hydroxylated monoclinic HfO2(-111), with 2.3 terminal OH and 2.3 bridging OH per nm², N atom (in C4H13HfN2O; bonded to 2 C and Hf, and to Hf of the surface; one of 2 alike) of the adsorbed product of the step O-Hf(NMe2)3* + H2O → O-Hf(NMe2)2(OH)* + HNMe2 (earlier: Hf(NMe2)4 binds at O-H and loses NMe2 as HNMe2), coverage 0.76 per nm²
functional: r²SCAN ΔSCF on r²SCAN+rVV10 geometries
remark: not checked against measurements; the product may have lower forms
N 1s core-level shift with respect to N bound to 2 C and Hf in gas-phase Hf(NMe2)4: 0.20 eV
initial-state contribution to the N 1s core-level shift relative to N bonded to 2 C and Hf in gas-phase Hf(NMe2)4: 1.20 eV
part of the N 1s core-level shift arising from screening of the core hole, referenced to N bonded to 2 C and Hf in tetrakis(dimethylamino)hafnium vapor: -1.00 eV